First-principles data

Bi2Te3, sheet, two layers, parallel, Te over a deeper Te by PBE+D3(BJ) → binding energy per unit area between the two layers 0.448 J/m^2
tungsten diselenide, nanosheet, 2L, θ = 180°, Se-over-hollow registry by PBE+D3(BJ) → binding energy per unit area between the two layers 0.507 J/m^2